Simulation summary

HgHf2Ti in P4/mmm by PBEsol+DMFT => largest lasting magnetic moment of any d shell in the paramagnetic regime 0.091 μB, max. instantaneous d moment 1.631 μB, mass enhancement factor 1.041
Ti2AuC in P63/mmc by PBEsol+DMFT => largest lasting magnetic moment of any d shell in the paramagnetic regime 0.100 μB, max. instantaneous d moment 1.551 μB, mass enhancement factor 1.110
PdCoO2 delafossite, +0.8% isotropic strain within the (10-10) plane by PBEsol+DMFT => largest lasting magnetic moment of any d shell in the paramagnetic regime 0.094 μB, max. instantaneous d moment 1.035 μB, mass enhancement factor 1.259
BaPdN in P42/mmc by PBEsol+DMFT => largest lasting magnetic moment of any d shell in the paramagnetic regime 0.060 μB, max. instantaneous d moment 0.781 μB, mass enhancement factor 1.043
VPd3 in Pm-3m by PBEsol+DMFT => largest lasting magnetic moment of any d shell in the paramagnetic regime 1.720 μB, max. instantaneous d moment 2.435 μB, mass enhancement factor 2.577
Sn2WMoTe8 in P3m1 by PBEsol+DMFT => largest lasting magnetic moment of any d shell in the paramagnetic regime 0.039 μB, max. instantaneous d moment 1.803 μB, mass enhancement factor 1.005
SrFeIrSe6 in P312 by PBEsol+DMFT => largest lasting magnetic moment of any d shell in the paramagnetic regime 0.966 μB, max. instantaneous d moment 1.924 μB, mass enhancement factor 1.667
NbO2 in R3m by PBEsol+DMFT => largest lasting magnetic moment of any d shell in the paramagnetic regime 0.308 μB, max. instantaneous d moment 1.491 μB, mass enhancement factor 1.289
Zr3Pt2RhZn3 in P-62m by PBEsol+DMFT => largest lasting magnetic moment of any d shell in the paramagnetic regime 0.052 μB, max. instantaneous d moment 1.115 μB, mass enhancement factor 1.019
BaRhAs2 in R-3m by PBEsol+DMFT => largest lasting magnetic moment of any d shell in the paramagnetic regime 0.000 μB, max. instantaneous d moment 1.149 μB, mass enhancement factor 1.024
MnCo2Bi in Immm by PBEsol+DMFT => largest lasting magnetic moment of any d shell in the paramagnetic regime 3.676 μB, max. instantaneous d moment 3.796 μB
Y3Rh2Ag in P4/mmm by PBEsol+DMFT => largest lasting magnetic moment of any d shell in the paramagnetic regime 0.072 μB, max. instantaneous d moment 1.197 μB, mass enhancement factor 1.059
HfIrPtNi in Pmmm, lattice parameters set to TiIrPtNi values by PBEsol+DMFT => largest lasting magnetic moment of any d shell in the paramagnetic regime 0.181 μB, max. instantaneous d moment 1.040 μB, mass enhancement factor 1.322
Nb2Mo2CN2 in Imm2 by PBEsol+DMFT => largest lasting magnetic moment of any d shell in the paramagnetic regime 0.177 μB, max. instantaneous d moment 1.734 μB, mass enhancement factor 1.154
ZrVSi in P4/nmm by PBEsol+DMFT => largest lasting magnetic moment of any d shell in the paramagnetic regime 0.178 μB, max. instantaneous d moment 1.853 μB, mass enhancement factor 1.185
CrCu4In in F-43m by PBEsol+DMFT => largest lasting magnetic moment of any d shell in the paramagnetic regime 4.208 μB, max. instantaneous d moment 4.312 μB
Ni2Te in P63/mmc by PBEsol+DMFT => largest lasting magnetic moment of any d shell in the paramagnetic regime 0.106 μB, max. instantaneous d moment 0.972 μB, mass enhancement factor 1.483
AuCrO2 in Cmcm by PBEsol+DMFT => largest lasting magnetic moment of any d shell in the paramagnetic regime 2.887 μB, max. instantaneous d moment 3.037 μB
RuWCN in Amm2 by PBEsol+DMFT => largest lasting magnetic moment of any d shell in the paramagnetic regime 0.143 μB, max. instantaneous d moment 1.615 μB, mass enhancement factor 1.137
MnRuNiGa in I-4m2 by PBEsol+DMFT => largest lasting magnetic moment of any d shell in the paramagnetic regime 3.433 μB, max. instantaneous d moment 3.625 μB
B19 TiAu in Pmma by PBEsol+DMFT => largest lasting magnetic moment of any d shell in the paramagnetic regime 0.585 μB, max. instantaneous d moment 1.744 μB, mass enhancement factor 1.623
L12 VIr3 by PBEsol+DMFT => largest lasting magnetic moment of any d shell in the paramagnetic regime 0.167 μB, max. instantaneous d moment 1.816 μB, mass enhancement factor 1.092
La2PdZnAs2O2 in P-4m2, -0.8% uniaxial strain along [100] by PBEsol+DMFT => largest lasting magnetic moment of any d shell in the paramagnetic regime 0.053 μB, max. instantaneous d moment 0.766 μB, mass enhancement factor 1.023
Mo2IrSi3 in P4/mmm by PBEsol+DMFT => largest lasting magnetic moment of any d shell in the paramagnetic regime 0.135 μB, max. instantaneous d moment 1.726 μB, mass enhancement factor 1.101
CaCoRuGe2 in I-4m2 by PBEsol+DMFT => largest lasting magnetic moment of any d shell in the paramagnetic regime 0.162 μB, max. instantaneous d moment 1.428 μB, mass enhancement factor 1.237
V2WC2 in R3m by PBEsol+DMFT => largest lasting magnetic moment of any d shell in the paramagnetic regime 0.156 μB, max. instantaneous d moment 1.748 μB, mass enhancement factor 1.139
KRhTe2 in P-3m1 by PBEsol+DMFT => largest lasting magnetic moment of any d shell in the paramagnetic regime 0.000 μB, max. instantaneous d moment 1.132 μB
Ti2Zr2N in P4/mmm by PBEsol+DMFT => largest lasting magnetic moment of any d shell in the paramagnetic regime 0.141 μB, max. instantaneous d moment 1.572 μB, mass enhancement factor 1.104
Mo2GaC MAX phase in P63/mmc by PBEsol+DMFT => largest lasting magnetic moment of any d shell in the paramagnetic regime 0.068 μB, max. instantaneous d moment 1.746 μB, mass enhancement factor 1.095
ZrMoSe3Te in P3m1, at 1 GPa by PBEsol+DMFT => largest lasting magnetic moment of any d shell in the paramagnetic regime 0.050 μB, max. instantaneous d moment 1.789 μB, mass enhancement factor 1.002
NaVOCl4 in C2 by PBEsol+DMFT => largest lasting magnetic moment of any d shell in the paramagnetic regime 0.000 μB, max. instantaneous d moment 1.544 μB
TaPd2P2 in P-3m1 by PBEsol+DMFT => largest lasting magnetic moment of any d shell in the paramagnetic regime 0.008 μB, max. instantaneous d moment 0.786 μB, mass enhancement factor 1.019